Simulation summary

gaseous tetramethoxotin (Sn(OMe)4), Sn atom (bonded to 4 O), gas phase, single molecule; r2SCAN on r2SCAN+rVV10 geometries; ground-state q_Bader(Sn) 2.39 e; Bader charge of Sn with the core hole (hole charge included) 2.66 e